Computed values

We ran r2SCAN on the calcium vanadium nitride Ca2VN3 (C2/c) and found that its bulk elastic modulus is 103 GPa.